DFT results

1. reactant complex (RC) for the abstraction TiF₄(g) + H(g) → TiF₃(g) + HF(g), S = 1/2: ωB97X-D3(BJ) entropy change from the isolated reactants at 298 K and 1 bar -51.9 J/(mol K), net Hirshfeld charge on the first reactant moiety -0.04 e, net unpaired spin population on the atoms from the first reactant 0.05
2. an adlayer of NH2 on Si-terminated HfSi(210) (axes b < c < a), 1.07 nm² cell: rev-vdW-DF2 (remark: lies above a mixture of thinner and denser layers in rev-vdW-DF2) work function at a coverage of 14.0 per nm² 3.01 eV, mean net charge per adsorbate from Bader analysis, coverage 14.0 per nm² -0.63 e
3. a-SiO₂ with CH₃ bonded to surface Si at 4.1 groups/nm², O atom (in O4Ru; bonded to Ru; one of 2 alike) of reacted RuO4 (turned into CH3O4Ru (with CH3 from the slab, on Si)), adsorbate coverage of 0.69 per nm²: PBEsol ΔSCF on r2SCAN+rVV10 geometries (remark: its lab check passed, but had no case like this; one small patch, and a learned potential made the glass; other products may be lower; less sure, as electrons probably drifted into a level that the hole pulls down) binding energy Eb of the oxygen 1s level with respect to the vacuum level of the surface without adsorbates (calibrated to one measured line) 537.04 eV, O 1s BE shift from the substrate signal -0.26 eV
4. 2H-WS2 in P63/mmc, N on S's site next to N on S's site, 2H polytype, at the measured lattice, charge 0, atom: N with 3 W at 2.01 to 2.02 Å, part of the defect: PBEsol ΔSCF on r2SCAN geometries (remark: such values missed their lab check) ΔEB(N 1s) relative to N_S (q = -1) 0.52 eV
5. Ge in Fd3̄m, cubic, interstitial Fe atom at a coherent twin interface on the (111) plane, q = 0, with respect to the lowest-energy site in the bulk: HSE06 on r2SCAN geometries (VASP) (remark: not checked against measurements) E_site at d = 0.0 Å from the fault center (next to 6 Ge) -0.048 eV
6. amorphous indium-gallium oxide (3:1 In:Ga), Ga atom (bonded to 4 O; 3.44 Å from the defect) at an O vacancy holding two H (charge +2; as one H on metal and a hydroxyl; the missing O was bonded to 2 In and 2 Ga; nearest metals Ga at 2.0 Å, In at 2.2 Å, Ga at 2.2 Å, In at 2.7 Å and Ga at 3.4 Å): HSE06 on r2SCAN geometries (remark: such values missed their lab check; a learned potential made the glass; the sign means little, as η is near 1) quadrupole interaction constant C_Q of the ⁷¹Ga nucleus -14.7 MHz
7. amorphous indium gallium zinc oxide with an atomic ratio of In:Ga:Zn = 1:3:2, Ga atom (bonded to 4 O at 1.83 to 1.91 Å), quenched sample no. 4, free of defects: r2SCAN with semicore states (remark: such values missed their lab check; a learned potential made the glass) quadrupole interaction constant C_Q of the ⁷¹Ga nucleus -10.2 MHz
8. single gas-phase pair of neutral Be and Si atoms, b = 0 trajectory on the lowest electronic state found, as a function of relative translational energy: scalar-relativistic LDA (remark: not checked against measurements) apsis of the collision at 1000 eV 0.2397 Å, apsis of the collision at 3000 eV 0.1272 Å
9. CH₃CH₂CH₃ on (010)-oriented ScSi with a mixed Sc/Si terminating layer (crystal axes chosen so that c < a < b): rev-vdW-DF2 (remark: the program warned about an electronic state) adsorbate C–C bond length 1.53 Å
10. the gas-phase dissociative ionization e⁻ + C2HF3 → CF2=CH⁺ + F + 2 e⁻, parent molecule: trifluoroethylene: B2GP-PLYP-D3(BJ)//ωB97X-D3(BJ) (remark: this method's mean absolute error is over its lab check's limit; a ground state's spin is unsure) Eth (thermochemical, 0 K) 15.25 eV
11. the reaction WO(OH)Cl2* + H* → WOCl2* + H2O* on Si-terminated tetragonal WSi2(112): harmonic transition-state theory on r2SCAN+rVV10//rev-vdW-DF2 (remark: the same calculation in rev-vdW-DF2 missed its lab check on barriers; the saddle is only one stage's, and another may be higher; DFT didn't follow the whole path) log10 of the reverse reaction rate per site in s⁻¹ at unit coverages and 300 °C -0.8
12. surface-bound PF₃ on PtSi (011) in the b < a < c axis setting, Si-terminated: detailed balance with unit sticking on rev-vdW-DF2 (remark: this method missed its lab check on binding energies) log10 k_des (s⁻¹) at 200 °C 12.8, log10 k_des (s⁻¹) at 300 °C 13.4, log10 k_des (s⁻¹) at 400 °C 13.8